DFT results

When the (11-20) surface of LiOsO3 in R-3c (5.1 Å film) is calculated with MACE-MPA-0 (machine-learned potential), the surface formation energy is 1.18 J/m^2.
When the (001) Nb2VSi6 surface in C222, no. 21 (slab thickness = 13.0 Å) is calculated with DFT-r2SCAN (remark: doubtful: it includes the strain energy of another functional's geometry), the surface formation energy is 2.27 J/m^2.